{"formula": "(110)-oriented Fe₂CoAl surface", "sg": "F4̄3m, cubic", "case": "slab thickness = 9.9 Å", "xc": "optB86b-vdW", "density of states within about 0.2 eV of the Fermi energy [states/eV per atom]": 0.915, "DOS spin polarization near EF [%]": -42.32, "maximum atom-resolved spin moment [μB]": 2.506}
{"formula": "HfCoAl2", "sg": "Cmcm", "case": "(001) surface, 13.2 Å film", "xc": "DFT (PBEsol)", "density of states within about 0.2 eV of the Fermi energy [states/eV per atom]": 0.453}
{"formula": "(100)-oriented Ti₂PtSi₂ surface", "sg": "P4/mbm, tetragonal", "case": "slab thickness = 9.3 Å", "xc": "WC", "density of states within about 0.2 eV of the Fermi energy [states/eV per atom]": 0.840}
{"formula": "(110)-oriented Ti₄MoBi surface", "sg": "C2/m, monoclinic", "case": "slab thickness = 12.9 Å", "xc": "r²SCAN+SOC", "density of states within about 0.2 eV of the Fermi energy [states/eV per atom]": 0.810}
{"formula": "(110)-oriented ScZrIrAg surface", "sg": "F4̄3m, cubic", "case": "slab thickness = 7.0 Å", "xc": "HSE06 hybrid DFT", "density of states within about 0.2 eV of the Fermi energy [states/eV per atom]": 0.576}
{"formula": "(110)-oriented Ti₃In surface", "sg": "Fm3̄m, cubic", "case": "slab thickness = 6.9 Å", "xc": "DFT (PBEsol)", "density of states within about 0.2 eV of the Fermi energy [states/eV per atom]": 1.377, "DOS spin polarization near EF [%]": 0.71}
{"formula": "Mg₄PdZn₂", "case": "(0001) film, thickness ≈ 7 Å, indices referred to the ordered cell", "xc": "HSE06 hybrid DFT", "density of states within about 0.2 eV of the Fermi energy [states/eV per atom]": 0.316}
{"formula": "(100)-oriented La₃Si₂C₂ surface", "sg": "I4/mmm, tetragonal", "case": "slab thickness = 5.7 Å", "xc": "DFT (PBEsol)", "density of states within about 0.2 eV of the Fermi energy [states/eV per atom]": 0.763}
{"formula": "(112̄0)-oriented CaPtGa surface", "sg": "P6̄m2, hexagonal", "case": "slab thickness = 4.3 Å", "xc": "r²SCAN+SOC", "remark": "doubtful", "density of states within about 0.2 eV of the Fermi energy [states/eV per atom]": 0.532}
{"formula": "(100)-oriented YCu₂Si₂ surface", "sg": "I4/mmm, tetragonal", "case": "slab thickness = 5.9 Å", "xc": "DFT (PBEsol)", "density of states within about 0.2 eV of the Fermi energy [states/eV per atom]": 0.570}
{"formula": "MgCo₃Al₂", "sg": "P4/mmm, tetragonal", "xc": "PBEsol+SOC", "density of states within about 0.2 eV of the Fermi energy [states/eV per atom]": 0.469}
{"formula": "LaTaGe", "case": "(100) film, thickness ≈ 8 Å, indices referred to the ordered cell", "xc": "DFT (PBEsol)", "density of states within about 0.2 eV of the Fermi energy [states/eV per atom]": 0.893}
{"formula": "(110)-oriented ZrTi₂Nb₆ surface", "sg": "C2/m, monoclinic", "case": "slab thickness = 8.3 Å", "xc": "r²SCAN+SOC", "density of states within about 0.2 eV of the Fermi energy [states/eV per atom]": 1.168}
{"formula": "(0001)-oriented Rh₂Cu₂Zn₃ surface", "sg": "R3̄m, rhombohedral", "case": "slab thickness = 6.0 Å", "xc": "HSE06 hybrid DFT", "density of states within about 0.2 eV of the Fermi energy [states/eV per atom]": 0.545}
{"formula": "Ti₄C₂GeSn", "sg": "P6̄m2, hexagonal", "xc": "TM", "density of states within about 0.2 eV of the Fermi energy [states/eV per atom]": 0.415}
{"formula": "(101)-oriented Sc₃PdGa₂ surface", "sg": "P4/mmm, tetragonal", "case": "slab thickness = 9.4 Å", "xc": "r2SCAN meta-GGA", "density of states within about 0.2 eV of the Fermi energy [states/eV per atom]": 0.679}